Formula  Space group  Case  Method  Electronic density of states near the Fermi level (within about 0.2 eV) [states/eV per atom]
WCoCu  P3_112  lattice fixed to that of WCoAl  DFT-LDA  0.970